Calculated properties

compound	space group	method	bulk elastic modulus [GPa]
Co1 Fe2 Mn1	I4/mmm, tetragonal	DFT (r2SCAN)	151
Mg2 P2 Zn1	P3m1, trigonal	DFT (r2SCAN)	71
Al1 S1 Si1	R3̄m, rhombohedral	r2SCAN+rVV10	43
Mn3AlC	Pm-3m	DFT (r2SCAN)	117